CaLaCd2, (110)-oriented film, ≈11-Å-thick layer
functional: DFT (r2SCAN)
density of states within about 0.2 eV of the Fermi energy: 0.613 states/eV per atom